First-principles data

[WC] triclinic MgMnVP₂O₈F₂ (P1̄, no. 2), neutral vanadium self-interstitial, 30-atom supercell: total spin magnetic moment of the cell = 17 μ_B, maximum local spin moment = 4.529 μ_B
[DFT (PBEsol)] FePtPd6Ni8 (Cmmm): mixing enthalpy with respect to I4/mmm PtPd₃Ni₄ and I4/mmm FePd₃Ni₄ = 1.574 meV/atom, Hill-averaged Poisson ratio = 0.319, polycrystalline P-wave velocity = 5.441 km s⁻¹, v_t (polycrystal) = 2.805 km s⁻¹, θ_D from elastic constants = 403.4 K
[DFT (r2SCAN)] monoclinic CrW₅B₈ (C2, no. 5) (remark: doubtful): formation energy per atom = -0.3 eV/atom
[DFT (PBEsol)] orthorhombic Rb₂P₃ (Fmmm, no. 69), neutral H interstitial defect, 30-atom supercell: total spin magnetic moment of the cell = 1 μ_B, maximum local spin moment = 0.110 μ_B
[DFT (PBEsol)] Ba8ZnGa2 (C2/m), (010) surface, 8.6 Å film: surface energy = 0.5 J/m^2
[HSE03] CoCu4, (0001) film, about 10 Å thick ({111} on the underlying cubic axes), with Fe for the outermost Cu: DOS within ~0.2 eV of E_F = 0.413 states/eV per atom, spin polarization P close to the Fermi level = -42.48 %, maximum local spin moment = 3.198 μ_B
[r2SCAN+rVV10] AgCu2PS4 (I-42m), Mn substituting for Cu, 1 in 8: substitution energy E_sub = 0.0 eV
[rev-vdW-DF2] tetragonal Ca₃Cu₂ (P4/mbm, no. 127), Na replacing Ca (6-fold site), 1 in every 18 substituted (remark: doubtful: it includes the strain energy of another functional's geometry): substitution energy E_sub = 0.7 eV
[PET-MAD-S 1.6 (machine-learned potential)] orthorhombic SrAu₂SnS₄ (I222, no. 23): volume per atom = 26 Å3/atom
[SCAN] cubic ordered Mg₁.₅Cd₀.₅Ge (Pn3̄m, no. 224) (remark: doubtful: it includes the strain energy of another functional's geometry): mixing enthalpy with respect to Fm3̄m Mg₂Ge and Fm3̄m Cd₂Ge = -7.754 meV/atom
[DFT (r2SCAN)] rhombohedral BaAu₂Sn (R3̄m, no. 166): volume per atom = 28 Å3/atom
[PBEsol+D3] Ag3In4Sn (P3m1), Pb substituting for Sn, 1 in 4 (remark: doubtful: the cells may differ in a second way, such as a distortion that only some of them made, so their differences needn't come from the stated change): DOS within ~0.4 eV of E_F = 0.384 states/eV per atom